Calculated properties

## SrCaCuGe2Si (Fmmm)
DFT-r2SCAN results
absorptive part of the interband relative permittivity at 3 eV: 13
absorptive part of the interband relative permittivity at 5 eV: 7.0